Computed values

1. C14H12N2O4 [P-1]: HSE06+D3(BJ) calculated electronic band gap 4.0 eV
2. InBrF [C2/m]: evGW0@PBEsol calculated electronic band gap 3.8 eV